- AuAg2In (I4/mmm, #139): DFT (PBEsol) single-crystal elastic constant C13 97.45 GPa, single-crystal elastic constant C33 137.1 GPa, single-crystal elastic constant C44 37.17 GPa, polarization-averaged intraband plasma energy 8.029 eV, bare in-plane plasma frequency ωp,ab 8.395 eV, c-axis Drude plasma frequency 7.242 eV
- Zn2BiSbO6 (R-3): HISS single-crystal elastic constant C13 118.1 GPa, single-crystal elastic constant C33 184.2 GPa, single-crystal elastic constant C44 61.33 GPa, Poisson's ratio (Hill) 0.336, longitudinal sound velocity vl (polycrystalline) 5.804 km s⁻¹, polycrystalline transverse sound velocity 2.886 km s⁻¹
- SrAgCu2 (R-3m, #166): DFT (PBEsol) single-crystal elastic constant C13 20.42 GPa, single-crystal elastic constant C33 73.77 GPa, single-crystal elastic constant C44 13.57 GPa, polarization-averaged intraband plasma energy 5.516 eV, bare in-plane plasma frequency ωp,ab 6.166 eV, c-axis Drude plasma frequency 3.904 eV
- In2PbF4 (I4/mmm, #139): DFT-LDA single-crystal elastic constant C13 28.04 GPa, single-crystal elastic constant C33 51.35 GPa, single-crystal elastic constant C44 22.71 GPa, Poisson's ratio (Hill) 0.301
- Ti2GaC (R3m, #160): DFT (PBEsol) single-crystal elastic constant C13 66.75 GPa, single-crystal elastic constant C33 284.1 GPa, single-crystal elastic constant C44 100.1 GPa, Poisson's ratio (Hill) 0.200, longitudinal sound velocity vl (polycrystalline) 7.340 km s⁻¹, polycrystalline transverse sound velocity 4.493 km s⁻¹
- YAgCu (I4mm, #107): DFT (PBEsol) single-crystal elastic constant C13 79.52 GPa, single-crystal elastic constant C33 136.6 GPa, single-crystal elastic constant C44 32.93 GPa, polarization-averaged intraband plasma energy 4.707 eV, bare in-plane plasma frequency ωp,ab 5.009 eV, c-axis Drude plasma frequency 4.034 eV
- AuZn2AlTe4 (I-42m, #121): HSE06 hybrid DFT single-crystal elastic constant C13 41.06 GPa, single-crystal elastic constant C33 70.35 GPa, single-crystal elastic constant C44 30.93 GPa, Poisson's ratio (Hill) 0.302, longitudinal sound velocity vl (polycrystalline) 3.662 km s⁻¹, polycrystalline transverse sound velocity 1.949 km s⁻¹
- Ga6N5P (P31m, #157): DFT (PBEsol) single-crystal elastic constant C13 79.16 GPa, single-crystal elastic constant C33 333.6 GPa, single-crystal elastic constant C44 77.09 GPa, Poisson's ratio (Hill) 0.261, empirically predicted hardness HV 13.79 GPa, longitudinal sound velocity vl (polycrystalline) 7.031 km s⁻¹